First-principles data

Al(Me-amd)Cl adsorbed on Al/Ru-terminated RuAl(110), Me-amd: N,N'-dimethylacetamidinate by rev-vdW-DF2 → intramolecular C–C bond length of the adsorbed species 1.49 angstrom, length of the Al–Cl bond in the adsorbed state 2.16 angstrom